With DFT-HSE06, we obtain for intermetallic TiPd2In (Fm-3m) an average volume per atom of 16.4 Å3/atom.